Relaxed structures from a DFT study of Ta substituting for Ni at the Σ3 (111)[1-10] symmetric tilt grain boundary in CsCl-type NiAl

They can include metastable forms and reference structures, such as a clean host or a free molecule. Learned potentials proposed many of the starting structures, and made any amorphous part.

A bicrystal and its third vector (Al64Ni63Ta), relaxed in r2SCAN:
128
Lattice="8.0999 0 -0.0001 4.05 7.0148 -0.0002 -0.0003 -0.0004 27.2255" pbc="T T T"
Al 1.016 0.587 0.002
Al 5.066 0.591 -0.001
Al 3.044 4.093 -0.001
Al 7.088 4.093 -0.001
Ni 5.066 2.925 1.194
Ni 9.116 2.921 1.18
Ni 7.088 6.435 1.18
Ni 11.145 6.435 1.18
Al 9.116 5.264 1.725
Al 3.042 1.757 1.759
Al 7.091 1.757 1.759
Al 5.066 5.263 1.759
Ni 1.016 0.587 2.579
Ni 5.066 0.579 2.583
Ni 3.034 4.099 2.583
Ni 7.099 4.099 2.583
Al 5.067 2.925 3.53
Al 9.116 2.918 3.523
Al 7.085 6.436 3.523
Al 11.148 6.436 3.523
Ni 9.117 5.264 4.243
Ni 3.035 1.752 4.292
Ni 7.098 1.752 4.292
Ni 5.067 5.271 4.292
Al 1.017 0.587 5.132
Al 5.067 0.591 5.104
Al 3.045 4.093 5.104
Al 7.088 4.093 5.104
Ni 5.067 2.925 5.987
Ni 9.117 2.92 5.972
Ni 7.087 6.436 5.972
Ni 11.146 6.435 5.972
Al 9.117 5.264 6.727
Al 3.035 1.752 6.788
Al 7.099 1.752 6.788
Al 5.067 5.272 6.788
Ni 5.067 0.558 7.559
Ni 3.017 4.109 7.558
Ni 7.117 4.109 7.559
Ni 1.017 0.587 7.678
Al 5.067 2.925 8.377
Al 9.117 2.907 8.462
Al 7.076 6.442 8.462
Al 11.158 6.442 8.462
Ni 9.117 5.264 9.159
Ni 3.061 1.767 9.322
Ni 7.074 1.767 9.321
Ni 5.067 5.243 9.322
Al 5.067 0.47 10.017
Al 2.94 4.153 10.016
Al 7.194 4.153 10.017
Al 1.017 0.587 10.117
Ta 5.066 2.926 11.064
Ni 9.118 2.914 11.056
Ni 7.082 6.439 11.055
Ni 11.153 6.439 11.056
Al 9.118 5.264 11.829
Al 2.936 1.694 11.962
Al 7.199 1.695 11.961
Al 5.068 5.387 11.963
Ni 5.068 0.622 12.404
Ni 3.073 4.078 12.404
Ni 7.063 4.078 12.405
Ni 1.017 0.588 12.515
Al 9.118 2.983 13.664
Al 7.143 6.404 13.664
Al 11.093 6.405 13.664
Al 5.068 2.925 13.771
Ni 1.018 0.587 14.834
Ni 5.068 0.577 14.823
Ni 3.034 4.1 14.822
Ni 7.102 4.1 14.823
Al 3.035 1.752 15.446
Al 7.101 1.752 15.446
Al 5.068 5.273 15.446
Al 9.118 5.264 15.443
Ni 5.068 2.925 16.244
Ni 9.118 2.931 16.248
Ni 7.098 6.43 16.248
Ni 11.138 6.43 16.248
Al 1.018 0.587 17.187
Al 5.068 0.589 17.182
Al 3.044 4.093 17.182
Al 7.091 4.093 17.182
Ni 3.042 1.756 17.96
Ni 7.092 1.756 17.96
Ni 5.067 5.263 17.96
Ni 9.117 5.263 17.968
Al 5.067 2.925 18.778
Al 9.117 2.922 18.777
Al 7.089 6.434 18.777
Al 11.145 6.434 18.777
Ni 1.017 0.587 19.645
Ni 5.067 0.581 19.64
Ni 3.037 4.097 19.64
Ni 7.097 4.097 19.64
Al 3.044 1.757 20.447
Al 7.09 1.757 20.447
Al 5.067 5.261 20.447
Al 9.117 5.263 20.454
Ni 5.067 2.925 21.248
Ni 9.117 2.924 21.249
Ni 7.091 6.433 21.249
Ni 11.143 6.433 21.249
Al 1.017 0.587 22.115
Al 5.067 0.587 22.115
Al 3.042 4.094 22.115
Al 7.091 4.094 22.115
Ni 3.04 1.755 22.939
Ni 7.093 1.755 22.939
Ni 5.067 5.265 22.939
Ni 9.117 5.263 22.94
Al 5.066 2.925 23.703
Al 9.116 2.926 23.702
Al 7.093 6.431 23.702
Al 11.14 6.431 23.702
Ni 1.016 0.586 24.646
Ni 5.066 0.588 24.648
Ni 3.042 4.093 24.648
Ni 7.09 4.093 24.648
Al 3.041 1.755 25.468
Al 7.091 1.755 25.468
Al 5.066 5.263 25.468
Al 9.116 5.263 25.467
Ni 5.066 2.924 26.049
Ni 9.116 2.925 26.044
Ni 7.092 6.431 26.044
Ni 11.14 6.431 26.044

A bicrystal and its third vector (Al16Ni15Ta), relaxed in r2SCAN:
32
Lattice="4.05 0 -0.0001 2.025 3.5074 0 -0.0004 -0.0001 27.5956" pbc="T T T"
Ni 5.065 2.927 1.132
Al 3.04 1.758 1.702
Ni 1.016 0.588 2.54
Al 5.065 2.927 3.477
Ni 3.04 1.758 4.226
Al 1.015 0.588 5.056
Ni 5.065 2.927 5.937
Al 3.04 1.758 6.731
Ni 1.015 0.589 7.502
Al 5.065 2.927 8.432
Ni 3.04 1.758 9.26
Al 1.015 0.589 9.907
Ta 5.065 2.927 11.326
Ni 1.015 0.589 12.452
Al 3.04 1.758 12.9
Al 5.065 2.927 14.176
Ni 1.015 0.588 14.979
Al 3.039 1.758 15.833
Ni 5.064 2.927 16.602
Al 1.014 0.588 17.449
Ni 3.039 1.757 18.298
Al 5.064 2.927 19.096
Ni 1.014 0.588 19.935
Al 3.039 1.757 20.776
Ni 5.064 2.927 21.566
Al 1.014 0.588 22.424
Ni 3.039 1.758 23.266
Al 5.063 2.927 24.016
Ni 1.013 0.589 24.958
Al 3.039 1.758 25.79
Ni 5.064 2.927 26.359
Al 1.014 0.588 27.544
